Simulation summary

- ScHfAs (P4/nmm), lattice fixed to that of ScHfSb: DFT-PBEsol bulk modulus B0 58 GPa